phonons at Γ and the response to a field (r²SCAN+rVV10) gives Sn₃SeS₂ [Pnma] (temperature: 900, bands: hse06, carriers: electrons, doping: 19) a static permittivity, as AMSET was given it of 28.9 and a polar phonon's effective energy of 27 meV.
phonons at Γ and the response to a field (r²SCAN+rVV10) gives BaLaThCu₃Bi₄ [Cc] (temperature: 300, bands: hse06, carriers: holes, doping: 19) a static permittivity, as AMSET was given it of 32.2 and a polar phonon's effective energy of 13 meV.
phonons at Γ and the response to a field (r²SCAN+D4) gives CdSb2I2 [R-3m] (temperature: 900, bands: hse06, carriers: electrons, doping: 19) a static permittivity, as AMSET was given it of 10.6 and a polar phonon's effective energy of 13 meV.
phonons at Γ and the response to a field (r²SCAN) predicts that Cu2WSe4 [I-42m] (temperature: 600, bands: hse06, carriers: holes, doping: 19) has a static permittivity, as AMSET was given it of 6.9 and a polar phonon's effective energy of 25 meV.
phonons at Γ and the response to a field (r²SCAN) gives wurtzite AlSb (temperature: 300, bands: hse06, carriers: holes, doping: 19) a static permittivity, as AMSET was given it of 11.4 and a polar phonon's effective energy of 41 meV.
phonons at Γ and the response to a field (r²SCAN) predicts that wurtzite GaP [P6₃mc] (temperature: 300, bands: hse06, carriers: holes, doping: 19) has a static permittivity, as AMSET was given it of 11.1 and a polar phonon's effective energy of 49 meV.
phonons at Γ and the response to a field (r²SCAN+rVV10) gives pyrite-type MgTe₂ (temperature: 600, bands: hse06, carriers: holes, doping: 19) a static permittivity, as AMSET was given it of 12.5 and a polar phonon's effective energy of 31 meV.
phonons at Γ and the response to a field (r²SCAN) predicts that MgCd₂ZnAs₄ [P2₁] (temperature: 600, bands: hse06, carriers: electrons, doping: 19) has a static permittivity, as AMSET was given it of 23.6 and a polar phonon's effective energy of 17 meV.
phonons at Γ and the response to a field (r²SCAN+rVV10) predicts that Mg₃BiSb₅ [I2₁2₁2₁] (temperature: 900, bands: hse06, carriers: electrons, doping: 19) has a static permittivity, as AMSET was given it of 19.3 and a polar phonon's effective energy of 17 meV.
phonons at Γ and the response to a field (r²SCAN+rVV10) gives chalcopyrite MgSnAs₂ (temperature: 600, bands: hse06, carriers: electrons, doping: 19) a static permittivity, as AMSET was given it of 12.0 and a polar phonon's effective energy of 31 meV.
phonons at Γ and the response to a field (r²SCAN) predicts that ScSbTe₃ [Fddd] (temperature: 600, bands: hse06, carriers: holes, doping: 19) has a static permittivity, as AMSET was given it of 37.5 and a polar phonon's effective energy of 20 meV.
phonons at Γ and the response to a field (r²SCAN) predicts that α-Al2O3 [R-3c] (temperature: 300, bands: hse06, carriers: electrons, doping: 19) has a static permittivity, as AMSET was given it of 9.9 and a polar phonon's effective energy of 104 meV.
phonons at Γ and the response to a field (r²SCAN) gives NbCoGe [F-43m] (temperature: 300, bands: hse06, carriers: holes, doping: 19) a static permittivity, as AMSET was given it of 31.9 and a polar phonon's effective energy of 43 meV.
phonons at Γ and the response to a field (r²SCAN+rVV10) gives ordered Mg₀.₅Cd₀.₅Sb [P2₁/c] (temperature: 600, bands: hse06, carriers: electrons, doping: 19) a static permittivity, as AMSET was given it of 22.4 and a polar phonon's effective energy of 15 meV.
phonons at Γ and the response to a field (r²SCAN+rVV10) gives AgBiSe2 [Fd-3m] (temperature: 600, bands: hse06, carriers: electrons, doping: 19) a static permittivity, as AMSET was given it of 65.4 and a polar phonon's effective energy of 18 meV.
phonons at Γ and the response to a field (r²SCAN) predicts that NaCuIn2Te4 [I-4] (temperature: 600, bands: hse06, carriers: holes, doping: 19) has a static permittivity, as AMSET was given it of 11.4 and a polar phonon's effective energy of 19 meV.
phonons at Γ and the response to a field (r²SCAN+rVV10) gives Te₈S [C2] (temperature: 300, bands: hse06, carriers: holes, doping: 19) a static permittivity, as AMSET was given it of 36.8 and a polar phonon's effective energy of 14 meV.
phonons at Γ and the response to a field (r²SCAN+rVV10) gives Tl₂SiTe₃ [P1̄] (temperature: 600, bands: hse06, carriers: electrons, doping: 19) a static permittivity, as AMSET was given it of 17.4 and a polar phonon's effective energy of 10 meV.
phonons at Γ and the response to a field (r²SCAN+rVV10) gives NaLi₂Bi [Fm3̄m] (temperature: 300, bands: hse06, carriers: electrons, doping: 19) a static permittivity, as AMSET was given it of 17.1 and a polar phonon's effective energy of 24 meV.
phonons at Γ and the response to a field (r²SCAN) gives HgS [C2/c] (temperature: 600, bands: hse06, carriers: electrons, doping: 19) a static permittivity, as AMSET was given it of 14.0 and a polar phonon's effective energy of 16 meV.
phonons at Γ and the response to a field (r²SCAN) predicts that BaCu2TiTe4 [P3121] (temperature: 600, bands: hse06, carriers: electrons, doping: 19) has a static permittivity, as AMSET was given it of 15.1 and a polar phonon's effective energy of 15 meV.
phonons at Γ and the response to a field (r²SCAN+rVV10) predicts that MgCdSe4 [R-3] (temperature: 600, bands: hse06, carriers: holes, doping: 19) has a static permittivity, as AMSET was given it of 12.5 and a polar phonon's effective energy of 22 meV.
r²SCAN predicts that ordered Ge₀.₁₂₅Si₀.₈₇₅C [P4̄m2] (temperature: 300, carriers: electrons, doping: 19) has a static permittivity, as AMSET was given it of 9.9, a polar phonon's effective energy of 116 meV and a longitudinal modulus, as AMSET was given it of 486 GPa.
phonons at Γ and the response to a field (r²SCAN+rVV10) predicts that AgHg₂AlTe₄ [I4̄2m] (temperature: 600, bands: hse06, carriers: holes, doping: 19) has a static permittivity, as AMSET was given it of 17.2 and a polar phonon's effective energy of 10 meV.
phonons at Γ and the response to a field (r²SCAN+U) predicts that Ba2Cu2O5 [Pna21] has a static permittivity, as AMSET was given it of 11.4 and a polar phonon's effective energy of 31 meV.
phonons at Γ and the response to a field (r²SCAN) gives HgBe₂Te₃ [Fdd2] (temperature: 900, bands: hse06, carriers: holes, doping: 19) a static permittivity, as AMSET was given it of 12.1 and a polar phonon's effective energy of 17 meV.
phonons at Γ and the response to a field (r²SCAN+rVV10) gives Ag₂Al₂Te₃S [C2] a static permittivity, as AMSET was given it of 9.2 and a polar phonon's effective energy of 29 meV.
phonons at Γ and the response to a field (r²SCAN+D4) gives MgSb₂Te₄ [R3̄m] (temperature: 300, bands: hse06, carriers: electrons, doping: 19) a static permittivity, as AMSET was given it of 59.8 and a polar phonon's effective energy of 20 meV.
phonons at Γ and the response to a field (r²SCAN+rVV10) gives HgCd₂SeS₂ [Cmc2₁] a static permittivity, as AMSET was given it of 12.1 and a polar phonon's effective energy of 24 meV.
phonons at Γ and the response to a field (r²SCAN+rVV10) gives BaPo [P6₃/mmc] (temperature: 900, bands: hse06, carriers: electrons, doping: 19) a static permittivity, as AMSET was given it of 11.9 and a polar phonon's effective energy of 15 meV.
phonons at Γ and the response to a field (r²SCAN+rVV10) predicts that BiGeTe₃ [Cmc2₁] (temperature: 900, bands: hse06, carriers: holes, doping: 19) has a static permittivity, as AMSET was given it of 25.4 and a polar phonon's effective energy of 15 meV.
phonons at Γ and the response to a field (r²SCAN) gives MoSI [F4̄3m] (temperature: 900, bands: hse06, carriers: electrons, doping: 19) a static permittivity, as AMSET was given it of 8.8 and a polar phonon's effective energy of 19 meV.